Relaxed structures from a DFT study of these cases:
- a 2-atom Mn cluster on α-cristobalite SiO2(101) with 2.4 OSiMe3 and 2.4 OH per nm²
- a single Mn adatom on α-cristobalite SiO2(101) with 2.4 OSiMe3 and 2.4 OH per nm²
- a 3-atom Mn cluster on α-cristobalite SiO2(101) with 2.4 OSiMe3 and 2.4 OH per nm²
- a 4-atom Mn cluster on α-cristobalite SiO2(101) with 2.4 OSiMe3 and 2.4 OH per nm²
- a 5-atom Mn cluster on α-cristobalite SiO2(101) with 2.4 OSiMe3 and 2.4 OH per nm²
- a 6-atom Mn cluster on α-cristobalite SiO2(101) with 2.4 OSiMe3 and 2.4 OH per nm²

They can include metastable forms and reference structures, such as a clean host or a free molecule. Learned potentials proposed many of the starting structures, and made any amorphous part.

A slab (C12H48Mn2O64Si36, net moment 10 μB), relaxed in r2SCAN+rVV10 with the first 40 atoms held:
162
Lattice="12.8567 0 0 -2.0524 12.6918 0 0 0 30.6" pbc="T T F"
H 7.08 2.814 2
H 3.353 5.987 2
H -0.375 9.16 2
H 8.755 12.333 2
H 1.73 0.184 2.474
H 10.859 3.357 2.474
H 7.132 6.53 2.474
H 3.405 9.703 2.474
O 5.86 1.102 3.332
O 2.133 4.275 3.332
O 11.262 7.448 3.332
O 7.535 10.621 3.332
Si 6.589 2.542 3.355
Si 2.862 5.715 3.355
Si -0.866 8.888 3.355
Si 8.264 12.061 3.355
Si 2.254 0.294 3.843
O 9.266 0.518 3.774
Si 11.383 3.467 3.843
O 5.539 3.691 3.774
Si 7.656 6.64 3.843
O 1.812 6.864 3.774
Si 3.929 9.813 3.843
O 10.942 10.037 3.774
O 0 2.816 3.898
O 9.129 5.989 3.898
O 5.402 9.162 3.898
O 1.675 12.335 3.898
Si 5.232 0.017 4.345
O 2.383 1.84 4.29
Si 1.505 3.19 4.345
O 11.512 5.013 4.29
Si 10.634 6.363 4.345
O 7.785 8.186 4.29
Si 6.907 9.536 4.345
O 4.058 11.358 4.29
O 7.806 2.577 4.414
O 4.078 5.75 4.414
O 0.351 8.923 4.414
O 9.48 12.096 4.414
Si 9.104 1.724 4.831
Si 5.376 4.891 4.845
Si 1.648 8.065 4.839
O 10.411 2.67 4.865
O 6.68 5.845 4.865
O 2.953 9.018 4.867
Si 10.776 11.236 4.852
O -0.772 12.186 4.866
O 5.281 0.642 5.833
O 1.548 3.802 5.845
O 10.687 6.999 5.831
O 6.898 10.138 5.857
O 8.878 1.129 6.306
O 5.181 4.282 6.325
O 1.442 7.461 6.318
O 10.57 10.648 6.344
O 9.564 5.087 7.191
O 2.096 11.434 7.222
Si 4.824 0.215 7.316
O 0.483 1.89 7.271
Si 1.12 3.374 7.343
Si 10.229 6.558 7.315
O 5.823 8.254 7.314
Si 6.476 9.73 7.368
O 11.091 0.578 7.647
Si 9.602 1.185 7.742
O 7.366 3.735 7.743
O 3.619 6.91 7.745
Si 5.863 4.319 7.789
Si 2.123 7.5 7.779
O -0.139 10.106 7.783
Si -1.652 10.683 7.831
O 3.711 1.24 7.869
O 0.009 4.397 7.916
O 9.129 7.595 7.877
O 5.395 10.765 7.992
Si 8.866 4.076 8.246
Si 1.371 10.411 8.233
O 6.08 0.251 8.323
Si 12.546 0.9 8.278
O 9.712 2.7 8.304
O 2.384 3.434 8.346
O 5.948 5.836 8.346
O 11.491 6.576 8.319
Si 5.099 7.214 8.325
O 2.195 9.031 8.325
O 7.76 9.776 8.342
O -1.559 12.195 8.405
O 8.712 0.293 8.734
O 4.979 3.402 8.774
O 1.231 6.613 8.776
O 10.329 9.763 8.819
Si 3.623 2.524 8.854
Si -0.11 5.71 8.858
Si 8.982 8.864 8.876
Si 5.305 12.119 8.877
O 8.917 4.698 9.742
O 12.451 1.524 9.769
O 5.105 7.741 9.85
O 1.446 11.014 9.768
H 12.1 2.413 9.878
H 8.361 5.457 9.944
H 1.033 11.858 9.992
H 4.466 8.401 10.177
O 3.401 1.992 10.353
O -0.301 5.263 10.386
O 8.716 8.337 10.361
H 7.798 2.33 10.502
O 5.13 11.864 10.461
H -0.073 8.265 10.62
H 11.047 8.019 10.848
H 6.132 1.945 10.944
H 10.053 0.61 11.015
H 3.442 5.035 10.973
H 6.663 6.148 11.129
H 6.342 9.867 11.148
C 7.167 1.912 11.29
C -0.835 7.906 11.32
Mn 2.737 10.078 11.344
H 0.787 3.357 11.512
H 4.98 4.312 11.459
Si 7.707 0.176 11.711
C 3.926 4.412 11.732
Si 3.163 2.715 11.845
Si -0.432 6.152 11.801
Si 7.982 8.124 11.837
C 9.564 0.143 11.871
H 0.95 1.685 12.049
H 8.124 5.619 12.012
C 7.342 6.377 11.955
H 7.913 11.826 11.977
H 1.964 6.667 12.134
C 6.582 9.324 12.061
H 7.258 2.575 12.156
C 1.337 2.698 12.185
H 10.209 5.154 12.205
H -0.798 8.566 12.19
H 5.671 8.808 12.377
H 3.875 4.951 12.68
C 1.172 6.212 12.733
H 9.853 0.708 12.763
C 11.131 5.244 12.782
H 6.835 10.053 12.832
H 6.747 6.291 12.869
H 3.739 0.638 13.042
H 11.492 4.231 12.98
C 4.006 1.697 13.147
H 5.091 1.777 13.105
H 1.51 5.241 13.089
H 9.675 9.447 13.058
H 3.75 12.235 13.144
H 1.129 3.002 13.214
H 10.039 7.724 13.205
C 9.233 8.454 13.176
C 4.838 12.252 13.263
H 5.156 11.239 13.513
H 1.032 6.861 13.603
Mn 1.492 10.34 13.597
H 10.906 5.711 13.742
H 7.127 0.213 14.109
H 3.682 2.024 14.139
H 8.725 8.433 14.145

A slab (C12H48Mn2O64Si36, net moment 10 μB), relaxed in r2SCAN+rVV10 with the first 40 atoms held:
162
Lattice="12.8567 0 0 -2.0524 12.6918 0 0 0 30.6" pbc="T T F"
H 7.08 2.814 2
H 3.353 5.987 2
H -0.375 9.16 2
H 8.755 12.333 2
H 1.73 0.184 2.474
H 10.859 3.357 2.474
H 7.132 6.53 2.474
H 3.405 9.703 2.474
O 5.86 1.102 3.332
O 2.133 4.275 3.332
O 11.262 7.448 3.332
O 7.535 10.621 3.332
Si 6.589 2.542 3.355
Si 2.862 5.715 3.355
Si -0.866 8.888 3.355
Si 8.264 12.061 3.355
Si 2.254 0.294 3.843
O 9.266 0.518 3.774
Si 11.383 3.467 3.843
O 5.539 3.691 3.774
Si 7.656 6.64 3.843
O 1.812 6.864 3.774
Si 3.929 9.813 3.843
O 10.942 10.037 3.774
O 0 2.816 3.898
O 9.129 5.989 3.898
O 5.402 9.162 3.898
O 1.675 12.335 3.898
Si 5.232 0.017 4.345
O 2.383 1.84 4.29
Si 1.505 3.19 4.345
O 11.512 5.013 4.29
Si 10.634 6.363 4.345
O 7.785 8.186 4.29
Si 6.907 9.536 4.345
O 4.058 11.358 4.29
O 7.806 2.577 4.414
O 4.078 5.75 4.414
O 0.351 8.923 4.414
O 9.48 12.096 4.414
Si 9.104 1.724 4.834
Si 5.377 4.893 4.846
Si 1.649 8.066 4.84
Si 10.78 11.234 4.849
O 10.412 2.67 4.866
O 6.682 5.846 4.865
O 2.956 9.016 4.865
O -0.778 12.196 4.868
O 5.25 0.629 5.84
O 1.536 3.808 5.846
O 10.677 7.003 5.829
O 6.932 10.161 5.842
O 8.889 1.129 6.312
O 5.189 4.299 6.333
O 1.433 7.459 6.315
O 10.602 10.619 6.333
O 9.639 5.064 7.223
O 5.864 8.241 7.249
Si 4.838 0.204 7.346
O 0.523 1.907 7.318
Si 10.263 6.553 7.322
Si 6.505 9.721 7.339
O 2.13 11.421 7.297
Si 1.157 3.4 7.361
O 11.114 0.608 7.647
O 7.395 3.778 7.718
O 3.645 6.896 7.655
Si 9.603 1.173 7.752
Si 5.885 4.34 7.792
Si 2.157 7.513 7.756
O -0.088 10.071 7.806
Si -1.597 10.628 7.81
O 3.752 1.249 7.922
O 9.145 7.557 7.912
O 0.041 4.395 7.972
O 5.407 10.733 7.956
Si 12.581 0.87 8.244
O 6.15 0.272 8.283
O 9.695 2.676 8.344
O 2.439 3.461 8.33
Si 8.887 4.075 8.264
O 11.551 6.61 8.289
Si 5.107 7.228 8.261
O 2.264 9.024 8.314
O 7.781 9.758 8.323
Si 1.411 10.405 8.342
O 5.949 5.854 8.372
O -1.546 12.158 8.372
O 8.76 0.231 8.736
O 5.028 3.413 8.785
O 1.293 6.61 8.769
O 10.353 9.738 8.8
Si 5.325 12.084 8.849
Si 3.665 2.547 8.877
Si -0.067 5.746 8.865
Si 8.998 8.851 8.877
O 12.536 1.364 9.817
O 8.918 4.686 9.764
O 5.035 7.836 9.763
O 1.459 11.007 9.831
H 8.425 5.493 9.94
H 4.638 8.705 9.885
H 12.206 2.241 10.048
H 0.647 11.3 10.323
O 3.419 2.115 10.402
O -0.29 5.376 10.413
O 8.722 8.365 10.373
O 5.13 11.744 10.405
H 7.632 2.15 10.488
H -0.066 8.47 10.514
H 11.084 8.142 10.836
H 5.947 1.825 10.9
H 3.715 5.155 10.935
H 9.843 0.319 11.247
Mn -1.889 12.18 11.16
C 6.971 1.769 11.272
H 6.781 6.136 11.274
C -0.77 8.074 11.252
H 6.438 9.978 11.294
H 0.879 3.565 11.444
H 5.176 4.318 11.462
Si 7.453 0.029 11.737
C 4.132 4.518 11.72
H 2.149 6.885 11.691
Si -0.26 6.362 11.766
Si 3.243 2.888 11.866
Si 8.044 8.167 11.877
H 8.319 5.662 12.039
C 9.275 0.06 12.145
H 7.067 2.449 12.123
C 7.508 6.391 12.051
H 5.636 8.64 12.109
H -0.727 8.744 12.119
C 6.544 9.244 12.092
H 1.012 1.98 12.245
C 1.417 2.998 12.206
C 1.455 6.532 12.458
H 7.613 11.809 12.528
H 10.44 5.48 12.588
H 4.121 5.088 12.651
Mn -0.079 11.311 12.82
H 3.321 11.944 12.798
H 9.477 0.833 12.893
H 1.854 5.613 12.883
C 11.455 5.543 12.983
H 6.988 6.277 13.007
H 9.683 9.64 13
H 6.606 9.785 13.038
C 4.369 12.003 13.101
H 3.591 0.862 13.247
H 5.072 1.821 13.191
C 3.986 1.883 13.237
H 1.218 3.454 13.178
H 11.795 4.524 13.179
H 1.434 7.287 13.25
H 10.155 7.948 13.188
C 9.303 8.625 13.166
H 4.697 10.99 13.339
H 11.42 6.073 13.937
H 4.422 12.599 14.015
H 3.714 2.338 14.194
H 8.832 8.604 14.152

A slab (C12H48Mn2O64Si36, net moment 10 μB), relaxed in r2SCAN+rVV10 with the first 40 atoms held:
162
Lattice="12.8567 0 0 -2.0524 12.6918 0 0 0 30.6" pbc="T T F"
H 7.08 2.814 2
H 3.353 5.987 2
H -0.375 9.16 2
H 8.755 12.333 2
H 1.73 0.184 2.474
H 10.859 3.357 2.474
H 7.132 6.53 2.474
H 3.405 9.703 2.474
O 5.86 1.102 3.332
O 2.133 4.275 3.332
O 11.262 7.448 3.332
O 7.535 10.621 3.332
Si 6.589 2.542 3.355
Si 2.862 5.715 3.355
Si -0.866 8.888 3.355
Si 8.264 12.061 3.355
Si 2.254 0.294 3.843
O 9.266 0.518 3.774
Si 11.383 3.467 3.843
O 5.539 3.691 3.774
Si 7.656 6.64 3.843
O 1.812 6.864 3.774
Si 3.929 9.813 3.843
O 10.942 10.037 3.774
O 0 2.816 3.898
O 9.129 5.989 3.898
O 5.402 9.162 3.898
O 1.675 12.335 3.898
Si 5.232 0.017 4.345
O 2.383 1.84 4.29
Si 1.505 3.19 4.345
O 11.512 5.013 4.29
Si 10.634 6.363 4.345
O 7.785 8.186 4.29
Si 6.907 9.536 4.345
O 4.058 11.358 4.29
O 7.806 2.577 4.414
O 4.078 5.75 4.414
O 0.351 8.923 4.414
O 9.48 12.096 4.414
Si 9.105 1.724 4.835
Si 5.377 4.893 4.847
Si 1.648 8.067 4.843
O 10.412 2.671 4.865
O 6.682 5.846 4.865
O 2.955 9.018 4.867
Si 10.777 11.236 4.852
O -0.773 12.188 4.867
O 5.252 0.633 5.837
O 1.555 3.802 5.843
O 10.683 6.996 5.832
O 6.917 10.156 5.846
O 8.891 1.128 6.312
O 5.185 4.3 6.334
O 1.435 7.482 6.329
O 10.574 10.637 6.339
O 9.628 5.047 7.203
Si 4.851 0.191 7.336
O 0.548 1.855 7.272
Si 1.159 3.349 7.343
Si 10.266 6.53 7.322
O 5.875 8.223 7.26
Si 6.512 9.706 7.346
O 2.147 11.399 7.28
O 11.127 0.601 7.631
Si 9.622 1.162 7.747
O 7.387 3.775 7.725
O 3.635 6.93 7.689
O -0.11 10.091 7.75
Si 5.874 4.327 7.796
Si 2.132 7.499 7.784
Si -1.624 10.654 7.816
O 3.748 1.201 7.937
O 0.033 4.346 7.932
O 9.158 7.539 7.919
O 5.411 10.702 7.995
O 6.159 0.25 8.271
Si 12.584 0.881 8.273
O 9.689 2.666 8.345
O 2.436 3.425 8.325
Si 8.886 4.065 8.256
O 11.55 6.557 8.296
Si 5.109 7.227 8.282
O 7.799 9.745 8.313
Si 1.38 10.396 8.288
O 5.922 5.836 8.39
O 2.191 9.005 8.393
O -1.55 12.161 8.407
O 8.773 0.212 8.722
O 5.021 3.38 8.774
O 1.281 6.557 8.768
O 10.365 9.724 8.806
Si 3.659 2.517 8.878
Si -0.072 5.673 8.852
Si 9.01 8.838 8.878
Si 5.34 12.076 8.855
O 8.929 4.697 9.749
O 12.505 1.494 9.772
O 5.066 7.838 9.785
O 1.358 11.031 9.802
H 12.148 2.378 9.902
H 8.404 5.485 9.923
H 4.663 8.7 9.921
H 0.873 11.871 9.952
O 3.424 2.059 10.395
H 7.588 2.203 10.374
O -0.28 5.237 10.383
O 8.723 8.356 10.374
O 5.13 11.793 10.42
H -0.166 8.23 10.547
H 10.972 7.92 10.79
H 3.476 5.104 10.945
H 5.964 1.863 10.969
H 6.633 6.184 11.082
H 6.339 9.864 11.14
C 7.021 1.836 11.233
H 9.891 0.934 11.298
C -0.908 7.857 11.265
H 5.015 4.382 11.421
H 0.816 3.445 11.498
H 7.863 11.902 11.639
Si 7.586 0.12 11.693
C 3.967 4.497 11.711
Si -0.425 6.142 11.783
Si 7.98 8.128 11.843
C 9.442 0.154 11.917
Si 3.193 2.809 11.868
C 7.303 6.395 11.92
Mn -1.503 11.863 11.911
H 7.191 2.543 12.05
H 8.071 5.622 11.979
H 1.951 6.772 12.031
H 0.987 1.798 12.107
H -0.912 8.551 12.112
C 6.605 9.358 12.066
Mn 0.823 10.687 12.054
C 1.366 2.822 12.204
H 10.238 5.134 12.273
H 5.703 8.871 12.447
H 3.939 5.06 12.646
C 1.196 6.315 12.676
C 11.188 5.212 12.804
H 6.696 6.305 12.826
H 6.902 10.123 12.785
H 9.709 0.362 12.957
H 11.553 4.194 12.971
H 3.585 12.02 12.978
H 1.596 5.38 13.063
H 9.722 9.361 13.097
H 3.663 0.798 13.213
C 4.01 1.835 13.22
H 5.096 1.835 13.154
H 1.145 3.161 13.218
H 9.989 7.622 13.234
C 9.222 8.393 13.199
C 4.649 12.156 13.188
H 1.044 6.993 13.522
H 5.047 11.19 13.5
H 11.009 5.664 13.781
H 6.789 0.154 14.031
H 3.734 2.267 14.186
H 8.7 8.39 14.161

A slab (C12H48Mn2O64Si36, net moment 10 μB), relaxed in r2SCAN+rVV10 with the first 40 atoms held:
162
Lattice="12.8567 0 0 -2.0524 12.6918 0 0 0 30.6" pbc="T T F"
H 7.08 2.814 2
H 3.353 5.987 2
H -0.375 9.16 2
H 8.755 12.333 2
H 1.73 0.184 2.474
H 10.859 3.357 2.474
H 7.132 6.53 2.474
H 3.405 9.703 2.474
O 5.86 1.102 3.332
O 2.133 4.275 3.332
O 11.262 7.448 3.332
O 7.535 10.621 3.332
Si 6.589 2.542 3.355
Si 2.862 5.715 3.355
Si -0.866 8.888 3.355
Si 8.264 12.061 3.355
Si 2.254 0.294 3.843
O 9.266 0.518 3.774
Si 11.383 3.467 3.843
O 5.539 3.691 3.774
Si 7.656 6.64 3.843
O 1.812 6.864 3.774
Si 3.929 9.813 3.843
O 10.942 10.037 3.774
O 0 2.816 3.898
O 9.129 5.989 3.898
O 5.402 9.162 3.898
O 1.675 12.335 3.898
Si 5.232 0.017 4.345
O 2.383 1.84 4.29
Si 1.505 3.19 4.345
O 11.512 5.013 4.29
Si 10.634 6.363 4.345
O 7.785 8.186 4.29
Si 6.907 9.536 4.345
O 4.058 11.358 4.29
O 7.806 2.577 4.414
O 4.078 5.75 4.414
O 0.351 8.923 4.414
O 9.48 12.096 4.414
Si 9.104 1.724 4.834
Si 5.377 4.893 4.848
Si 1.649 8.067 4.841
Si 10.779 11.235 4.847
O 10.412 2.67 4.866
O 6.682 5.846 4.865
O 2.956 9.016 4.865
O -0.778 12.196 4.869
O 5.247 0.635 5.836
O 1.535 3.805 5.846
O 10.682 6.999 5.83
O 6.929 10.154 5.846
O 8.886 1.131 6.313
O 5.188 4.302 6.337
O 1.432 7.468 6.319
O 10.593 10.619 6.33
O 9.596 5.083 7.223
Si 4.813 0.222 7.338
O 0.484 1.928 7.325
Si 10.236 6.566 7.319
O 5.829 8.261 7.267
Si 6.484 9.736 7.344
O 2.107 11.438 7.292
Si 1.13 3.415 7.359
O 11.093 0.602 7.67
O 3.62 6.906 7.692
Si 9.589 1.187 7.759
O 7.371 3.776 7.756
Si 5.864 4.349 7.805
Si 2.135 7.533 7.771
O -0.105 10.072 7.809
Si -1.61 10.637 7.808
O 3.726 1.28 7.888
O 0.018 4.43 7.941
O 9.12 7.592 7.872
O 5.39 10.768 7.939
O 6.116 0.297 8.286
Si 12.564 0.875 8.253
O 9.694 2.696 8.333
O 2.401 3.475 8.344
Si 8.87 4.086 8.274
O 11.504 6.618 8.314
Si 5.086 7.24 8.282
O 2.248 9.046 8.323
O 7.749 9.771 8.346
Si 1.391 10.426 8.343
O 5.934 5.867 8.374
O -1.55 12.17 8.359
O 8.726 0.268 8.747
O 4.988 3.437 8.795
O 1.249 6.645 8.779
O 10.329 9.758 8.799
Si 5.296 12.11 8.843
Si 3.633 2.558 8.872
Si -0.098 5.759 8.863
Si 8.98 8.863 8.869
O 12.529 1.354 9.83
O 8.921 4.695 9.775
O 5.032 7.837 9.79
O 1.43 11.06 9.818
H 4.593 8.681 9.931
H 8.382 5.464 9.98
H 12.208 2.231 10.072
H 0.614 11.287 10.335
O 3.386 2.094 10.386
O -0.304 5.351 10.404
O 8.732 8.345 10.359
O 5.094 11.767 10.397
H 7.528 2.188 10.453
H -0.065 8.445 10.592
H 11.071 8.116 10.834
H 5.88 1.812 10.956
H 3.656 5.122 11.006
H 6.38 9.892 11.12
H 6.681 6.186 11.187
Mn -1.946 12.146 11.156
C 6.923 1.788 11.272
C -0.802 8.034 11.289
H 9.758 0.993 11.495
H 0.838 3.511 11.463
H 5.124 4.288 11.512
H 7.781 11.926 11.587
Si 7.481 0.063 11.706
C 4.078 4.466 11.772
Si -0.314 6.307 11.778
H 2.107 6.81 11.785
Si 8.014 8.166 11.847
Si 3.201 2.826 11.869
C 9.332 0.117 11.992
H 8.167 5.659 12.024
C 7.384 6.418 11.993
C 6.597 9.352 12.04
H 7.046 2.47 12.118
H 0.964 1.914 12.244
C 1.375 2.93 12.215
H -0.793 8.677 12.177
H 5.685 8.829 12.335
H 10.365 5.403 12.515
C 1.382 6.464 12.526
H 4.055 5.006 12.72
H 6.829 10.089 12.81
Mn -0.165 11.259 12.838
C 11.369 5.455 12.94
H 6.82 6.33 12.926
H 3.441 11.902 12.88
H 1.761 5.546 12.97
H 9.7 9.529 13.026
H 9.586 0.18 13.053
H 3.619 0.737 13.132
H 11.707 4.429 13.111
C 4.493 12.039 13.142
C 3.95 1.779 13.207
H 5.038 1.784 13.201
H 1.185 3.377 13.193
H 10.075 7.809 13.214
C 9.264 8.534 13.172
H 1.335 7.223 13.313
H 4.892 11.066 13.429
H 11.308 5.95 13.911
H 6.592 0 14.016
H 8.761 8.534 14.143
H 3.616 2.15 14.18

A slab (C12H48Mn2O64Si36, net moment 10 μB), relaxed in r2SCAN+rVV10 with the first 40 atoms held:
162
Lattice="12.8567 0 0 -2.0524 12.6918 0 0 0 30.6" pbc="T T F"
H 7.08 2.814 2
H 3.353 5.987 2
H -0.375 9.16 2
H 8.755 12.333 2
H 1.73 0.184 2.474
H 10.859 3.357 2.474
H 7.132 6.53 2.474
H 3.405 9.703 2.474
O 5.86 1.102 3.332
O 2.133 4.275 3.332
O 11.262 7.448 3.332
O 7.535 10.621 3.332
Si 6.589 2.542 3.355
Si 2.862 5.715 3.355
Si -0.866 8.888 3.355
Si 8.264 12.061 3.355
Si 2.254 0.294 3.843
O 9.266 0.518 3.774
Si 11.383 3.467 3.843
O 5.539 3.691 3.774
Si 7.656 6.64 3.843
O 1.812 6.864 3.774
Si 3.929 9.813 3.843
O 10.942 10.037 3.774
O 0 2.816 3.898
O 9.129 5.989 3.898
O 5.402 9.162 3.898
O 1.675 12.335 3.898
Si 5.232 0.017 4.345
O 2.383 1.84 4.29
Si 1.505 3.19 4.345
O 11.512 5.013 4.29
Si 10.634 6.363 4.345
O 7.785 8.186 4.29
Si 6.907 9.536 4.345
O 4.058 11.358 4.29
O 7.806 2.577 4.414
O 4.078 5.75 4.414
O 0.351 8.923 4.414
O 9.48 12.096 4.414
Si 9.104 1.725 4.832
Si 5.376 4.891 4.846
Si 1.649 8.066 4.839
O 10.411 2.671 4.864
O 6.68 5.846 4.864
O 2.953 9.019 4.866
Si 10.777 11.236 4.852
O -0.772 12.186 4.865
O 5.281 0.645 5.831
O 1.55 3.805 5.844
O 10.687 6.998 5.83
O 6.899 10.138 5.857
O 8.88 1.128 6.305
O 5.181 4.28 6.325
O 1.443 7.462 6.319
O 10.57 10.65 6.343
O 9.55 5.095 7.195
O 2.088 11.444 7.225
Si 4.819 0.224 7.314
O 0.473 1.898 7.266
Si 1.114 3.38 7.34
Si 10.222 6.563 7.315
O 5.811 8.263 7.32
Si 6.473 9.735 7.369
O 11.086 0.579 7.655
Si 9.599 1.189 7.743
O 7.36 3.734 7.754
Si 5.858 4.324 7.792
O 3.612 6.913 7.754
Si 2.117 7.506 7.782
O -0.141 10.113 7.786
Si -1.653 10.691 7.829
O 3.709 1.254 7.859
O 0.004 4.407 7.907
O 9.127 7.608 7.869
O 5.394 10.775 7.988
Si 1.368 10.419 8.237
O 6.072 0.259 8.323
Si 12.544 0.906 8.278
O 9.711 2.705 8.3
O 2.373 3.438 8.349
Si 8.86 4.079 8.251
O 5.945 5.843 8.341
O 11.481 6.579 8.322
Si 5.094 7.219 8.33
O 2.19 9.038 8.324
O 7.753 9.778 8.349
O -1.559 12.203 8.401
O 8.704 0.304 8.735
O 4.967 3.416 8.78
O 1.22 6.623 8.777
O 10.325 9.775 8.819
Si 3.616 2.531 8.853
Si -0.117 5.715 8.855
Si 8.982 8.871 8.874
Si 5.299 12.127 8.874
O 8.918 4.693 9.749
O 12.456 1.532 9.768
O 1.448 11.018 9.774
H 12.117 2.425 9.878
O 5.102 7.74 9.856
H 8.357 5.446 9.961
H 1.043 11.869 9.991
H 4.458 8.39 10.192
O 3.396 1.986 10.347
O -0.307 5.261 10.382
O 8.731 8.339 10.36
H 7.704 2.343 10.475
O 5.123 11.869 10.457
H -0.071 8.267 10.642
H 11.05 8.015 10.868
H 6.067 1.919 10.978
H 3.502 5.007 11.049
H 10.01 0.855 11.053
H 6.654 6.164 11.087
H 6.296 9.805 11.103
C 7.114 1.914 11.288
C -0.832 7.897 11.338
Mn 2.758 10.067 11.338
H 0.801 3.359 11.516
H 5.017 4.244 11.541
Si 7.706 0.193 11.695
H 7.953 11.901 11.675
C 9.568 0.2 11.805
C 3.96 4.355 11.799
Si -0.424 6.141 11.803
Si 7.985 8.127 11.829
Si 3.162 2.673 11.856
C 7.312 6.391 11.93
H 0.927 1.68 12.042
H 8.084 5.625 12.014
C 6.623 9.367 12.045
H 7.22 2.585 12.146
H 1.979 6.639 12.109
C 1.334 2.684 12.186
H 10.206 5.168 12.238
H -0.797 8.548 12.216
H 5.745 8.908 12.508
C 1.19 6.19 12.716
H 6.957 10.176 12.695
H 9.876 0.571 12.788
H 3.902 4.871 12.759
C 11.146 5.231 12.789
H 6.691 6.314 12.827
H 3.733 0.539 12.957
H 11.494 4.208 12.958
C 3.976 1.595 13.129
H 5.06 1.693 13.131
H 1.526 5.217 13.067
H 9.695 9.399 13.08
H 1.127 2.986 13.216
H 10.015 7.667 13.217
C 9.227 8.416 13.184
H 3.802 12.163 13.158
C 4.888 12.258 13.268
H 1.067 6.84 13.589
Mn 1.563 10.289 13.619
H 5.275 11.279 13.552
H 10.954 5.681 13.765
H 7.133 0.261 14.091
H 3.613 1.859 14.126
H 8.707 8.399 14.146

A slab (C12H48Mn2O64Si36, net moment 2 μB), relaxed in r2SCAN+rVV10 with the first 40 atoms held:
162
Lattice="12.8567 0 0 -2.0524 12.6918 0 0 0 30.6" pbc="T T F"
H 7.08 2.814 2
H 3.353 5.987 2
H -0.375 9.16 2
H 8.755 12.333 2
H 1.73 0.184 2.474
H 10.859 3.357 2.474
H 7.132 6.53 2.474
H 3.405 9.703 2.474
O 5.86 1.102 3.332
O 2.133 4.275 3.332
O 11.262 7.448 3.332
O 7.535 10.621 3.332
Si 6.589 2.542 3.355
Si 2.862 5.715 3.355
Si -0.866 8.888 3.355
Si 8.264 12.061 3.355
Si 2.254 0.294 3.843
O 9.266 0.518 3.774
Si 11.383 3.467 3.843
O 5.539 3.691 3.774
Si 7.656 6.64 3.843
O 1.812 6.864 3.774
Si 3.929 9.813 3.843
O 10.942 10.037 3.774
O 0 2.816 3.898
O 9.129 5.989 3.898
O 5.402 9.162 3.898
O 1.675 12.335 3.898
Si 5.232 0.017 4.345
O 2.383 1.84 4.29
Si 1.505 3.19 4.345
O 11.512 5.013 4.29
Si 10.634 6.363 4.345
O 7.785 8.186 4.29
Si 6.907 9.536 4.345
O 4.058 11.358 4.29
O 7.806 2.577 4.414
O 4.078 5.75 4.414
O 0.351 8.923 4.414
O 9.48 12.096 4.414
Si 9.105 1.72 4.831
Si 1.647 8.071 4.834
O 10.41 2.672 4.866
Si 5.381 4.89 4.861
O 6.68 5.849 4.863
O 2.956 9.016 4.868
Si 10.776 11.235 4.852
O -0.774 12.189 4.865
O 5.289 0.62 5.843
O 1.519 3.816 5.845
O 10.653 6.991 5.834
O 6.937 10.172 5.835
O 8.889 1.068 6.281
O 1.396 7.494 6.314
O 10.571 10.642 6.34
O 5.231 4.316 6.368
O 0.347 1.946 7.23
O 9.411 5.17 7.24
O 5.74 8.315 7.208
Si 4.752 0.256 7.317
Si 1.009 3.417 7.325
Si 10.114 6.62 7.312
Si 6.421 9.78 7.314
O 1.951 11.512 7.26
Si 9.537 1.189 7.749
O 3.536 6.953 7.742
O 11.022 0.554 7.791
O 3.692 1.388 7.766
Si 2.055 7.577 7.778
O 9.064 7.732 7.812
Si -1.676 10.71 7.837
O 5.305 10.83 7.839
Si 5.801 4.42 7.887
O -0.093 4.477 7.867
O -0.191 10.074 7.866
O 7.29 3.824 8.024
O 9.66 2.728 8.188
Si 12.511 0.919 8.278
O 11.367 6.638 8.341
Si 5.015 7.334 8.273
O 2.162 9.091 8.342
Si 1.31 10.47 8.323
O -1.531 12.249 8.334
O 5.954 0.252 8.394
O 2.23 3.46 8.382
Si 8.852 4.128 8.361
O 5.841 5.957 8.396
O 7.631 9.825 8.378
O 8.583 0.348 8.726
Si 3.526 2.596 8.827
O 4.821 3.558 8.846
Si -0.209 5.789 8.799
O 1.125 6.689 8.75
O 10.222 9.886 8.836
Si 5.218 12.107 8.834
Si 8.9 8.947 8.872
O 12.426 1.623 9.744
O 4.974 8.037 9.739
O 9.176 4.678 9.823
H 4.593 8.92 9.801
O 1.383 11.07 9.829
H 1.208 12.006 9.967
H 0.353 1.644 10.301
O 3.263 1.945 10.274
O -0.379 5.379 10.386
O 8.669 8.406 10.354
H -0.028 8.556 10.434
O 5.129 11.648 10.377
H 7.786 2.075 10.552
H 7.169 5.841 10.612
Mn 10.877 3.884 10.962
H 2.443 5.582 10.991
H 6.157 1.669 11.085
H 2.453 7.333 11.117
H 11.281 8.074 11.13
H 7.976 11.636 11.132
H 10.048 0.71 11.161
C -0.499 8.099 11.306
C 7.211 1.621 11.364
C 6.928 6.381 11.532
H 5.867 6.623 11.454
Si 0.202 6.412 11.64
C 2.068 6.423 11.579
H 6.162 9.65 11.613
Mn 8.68 4.461 11.714
C 7.595 12.514 11.658
Si 5.727 12.564 11.662
H 1.01 3.246 11.838
Si 7.943 7.939 11.768
Si 3.213 2.084 11.93
H 4.651 0.076 12.142
H 3.927 4.439 12.128
H 5.331 3.381 12.168
H -0.312 8.76 12.157
H 0.795 1.544 12.291
H 7.363 2.233 12.261
C 1.441 2.419 12.411
H 7.024 5.721 12.412
C 6.818 9.268 12.396
H 0.903 12.363 12.386
C 4.296 3.481 12.498
C 3.721 0.424 12.591
H 2.49 6.348 12.585
H 9.934 6.818 12.717
H 7.997 12.505 12.674
H 7.38 10.102 12.816
C 9.284 7.643 13.017
H 4.211 11.138 13.021
H 9.898 8.534 13.169
H 6.188 8.858 13.189
C 4.972 11.891 13.234
H 8.538 4.214 13.321
H 11.435 5.442 13.298
C -0.36 5.694 13.257
H 1.38 2.695 13.467
H 0.203 4.795 13.51
H 4.301 3.531 13.591
H 3.866 0.453 13.674
H 6.549 0.003 13.799
H 5.72 11.431 13.879
H -0.163 6.436 14.039
H 8.84 7.361 13.975
